Calculated properties

Formula; Space group; Case; Functional; Remark; Result; measured
GeSi13; Cm; substitutional arsenic on the silicon site (site 7 of 7), substituted fraction x = 1/65; OFR2; -; "theoretical largest gap near EF 0.592 eV; theoretical energy gap between occupied and unoccupied states 0.000 eV"; -
Sr2Cu2SSeF2; P4mm; neutral copper on the selenium site, 32-site supercell; r2SCANh; doubtful; "theoretical largest gap near EF 1.300 eV; total spin moment ms of the cell 1 Bohr magnetons"; -
alpha-Li2O; -; substitutional silver on the lithium site, substituted fraction x = 1/32; DFT-HSE06; -; "theoretical largest gap near EF 5.432 eV; theoretical energy gap between occupied and unoccupied states 5.432 eV"; undoped Li2O (Fm-3m): band gap 8.0 eV (single crystal)
ordered Ga0.4Al0.6As0.6Sb0.4; Imm2; neutral aluminum-site vacancy (next to 4 Sb), 30-site supercell; rev-vdW-DF2; -; "theoretical largest gap near EF 0.383 eV; theoretical energy gap between occupied and unoccupied states 0.000 eV"; -
ZrNb3O6; R-3; substitutional hafnium on the niobium site, substituted fraction x = 1/12; DD-r2SCANH; -; "theoretical largest gap near EF 1.516 eV; theoretical energy gap between occupied and unoccupied states 1.516 eV; total spin moment ms of the cell 1 Bohr magnetons; largest single-site spin moment (m_max) 0.141 Bohr magnetons"; -
tetragonal zircon BiVO4; I41/amd; -; mBEEF; -; "theoretical largest gap near EF 2.789 eV; theoretical energy gap between occupied and unoccupied states 2.789 eV"; -
HfO2; Pca21; -; GW (G₀W₀@r2SCAN); -; "theoretical largest gap near EF 6.220 eV; theoretical energy gap between occupied and unoccupied states 6.220 eV"; HfO2 (monoclinic, P21/c): band gap 6.0 eV (approximate)
ordered GeS0.4Se0.4Te0.2; Cm; neutral tellurium on the selenium site (site 2 of 2), 30-site supercell; HSE12s; -; "theoretical largest gap near EF 0.340 eV; theoretical energy gap between occupied and unoccupied states 0.340 eV"; -
Pb4S3Se; P-1; -; DFT-r2SCAN; -; "theoretical largest gap near EF 0.669 eV; theoretical energy gap between occupied and unoccupied states 0.669 eV"; -
ThCdNAs; R-3m; P substituting for N, 1 in 8; DFT-HSE06; -; "theoretical largest gap near EF 1.143 eV; theoretical energy gap between occupied and unoccupied states 1.143 eV"; -
Ba2MgH6; Fm-3m; substitutional antimony on the magnesium site, substituted fraction x = 1/8; WC; -; "theoretical largest gap near EF 1.316 eV; theoretical energy gap between occupied and unoccupied states 0.000 eV"; -
Ga3Al2Sb5; C2; Ge substituting for Al, 1 in 8; DFT-HSE06; -; "theoretical largest gap near EF 0.896 eV; theoretical energy gap between occupied and unoccupied states 0.000 eV"; Al0.4Ga0.6Sb (alloy, F-43m): band gap 1.16 eV (300 K, cast ingot, p-type 8.6e17 to 2.8e18 cm-3, optical)